Computed values

Formula & Symmetry & Case & Method & Remark & Result \\
\hline
potassium titanium hafnium oxide KTiHf2O6 & Fm-3m, No. 225 & - & r2SCAN & - & density of electronic states g(E) within roughly 0.2 eV on either side of the Fermi level 0.282 states/eV per atom; degree of spin polarisation around EF 92.36 %; largest local magnetic moment (spin contribution) 1.445 μB \\
ordered In0.5Ga0.5N & P3m1, No. 156 & - & PBEsol & - & unit cell dimension a 3.354 Å; unit cell dimension c 5.501 Å; density 6.587 g/cm³; average nearest-neighbor distance 1.993 Å; shortest N–X distance (X in the first shell) 1.923 Å; d_max from N to its first coordination shell 2.171 Å \\
Pt2Ru2GeSi3 & Pm & +1.5% biaxial strain in the (001) plane & PBEsol & doubtful & density of electronic states g(E) within roughly 0.2 eV on either side of the Fermi level 0.154 states/eV per atom \\
barium manganese antimonide BaMnSb2 & I4/mmm, No. 139 & pressurized to 3 GPa & PBEsol & - & net magnetization 0.0 μB per atom \\